DFT results

compound, symmetry, theory, plasma energy of the free electrons [eV]
CaIn3, #221, "r2SCAN, from the optical spectrum", 7.35